Si(111) with every top Si atom bearing a single H, etch step (*Si)SiCl3 + HCl(g) → *SiH + SiCl4(g) (HCl breaking the last Si-Si back bond; once the site has reacted with 2 HCl), 1.15 nm² supercell / r²SCAN+rVV10 / zero-point energy contribution to the adsorption energy prior to reaction: 0.03 eV
α-cristobalite SiO$_{2}$(101) with a surface fluorine density of 4.9 nm⁻², etch step (*O)3SiF + H(g) → (*O)2SiHF + *O• (H• breaking the Si-O back bond, from the Si side), cell area 1.63 nm² / r²SCAN+rVV10 / zero-point contribution to the adsorption energy of the reactant: 0.03 eV / ZPE correction to the reaction energy (separated reactants → product): 0.17 eV
(100)-(2×1) Si$_{0.5}$Ge$_{0.5}$ with one Cl on each dimer atom, etch step (*Ge)(*GeCl)(*Si)SiCl + Cl(g) → (*Ge)(*Si)SiCl2 + *GeCl• (Cl• breaking the Si-Ge dimer bond, from the Si side), 1.22 nm² supercell / r²SCAN+rVV10 (remark: one random arrangement of the alloy; without the halogen atom's spin-orbit coupling) / zero-point energy contribution to the adsorption energy prior to reaction: 0.01 eV / zero-point energy correction to the reaction energy, from separated reactants to product: 0.03 eV
Si(001) 2×1 surface, H-terminated away from the reaction site, with one C atom in the nearest top-layer site of the same kind not bonded to the reaction site, reaction B2H6(g) → BH3* + BH3(g) (dissociative adsorption) at the two atoms of one dimer (bare Si and bare Si), 2.36 nm² supercell / r²SCAN+rVV10 / ZPE contribution to the adsorption energy of the precursor state before reaction: 0.01 eV / zero-point energy correction to the reaction energy from the separated reactants to the separated products: -0.18 eV
hydroxylated monoclinic HfO2(001), with 7.6 bridging OH per nm², etch step *Hf + *OH + HBr(g) → *Hf-Br + H2O(g) (HBr turning OH into H2O), 1.06 nm² cell / r²SCAN+rVV10 / zero-point energy contribution to the adsorption energy prior to reaction: 0.05 eV / zero-point energy correction to the reaction energy, from separated reactants to separated products: 0.05 eV
β-Si$_{3}$N$_{4}$(0001) with 6.0 surface NH$_{2}$ and 6.0 surface NH species per square nanometre, reaction N-SiH(NMe2)2* + H → N-SiH(NMe2)* + HNMe2 (ligand's removal by a hydrogen atom; following N-H* + SiH(NMe2)3 → N-SiH(NMe2)2* + HNMe2; the grafted Si is bonded to one NH of the surface), 1.50 nm² supercell / r²SCAN+rVV10 / ZPE contribution to the adsorption energy of the precursor state before reaction: 0.09 eV / zero-point energy correction to the reaction energy from the separated reactants to the separated products: 0.23 eV
bare amorphous Al2O3, etch step HF(g) → F (on 1 Al) + H (on 1 O) (HF splitting its H-F bond, starting over Al and O), 1.11 nm² cell / r²SCAN+rVV10 (remark: one patch of a glass that a learned potential made) / zero-point energy contribution to the adsorption energy prior to reaction: 0.07 eV / zero-point energy correction to the reaction energy, from separated reactants to product: 0.11 eV
unpassivated surface of amorphous InGaZnO$_{4}$, etch step *GaBr + *O + HBr(g) → *GaBr-Br + *O-H (HBr splitting its H-Br bond; once the site has reacted with 1 HBr), at a site with one Ga that starts bonded to O at 1.83, O at 1.86, O at 1.87 and Br at 2.28 Å, 1.16 nm² cell / r²SCAN+rVV10 (remark: one patch of a glass that a learned potential made) / zero-point contribution to the adsorption energy of the reactant: 0.03 eV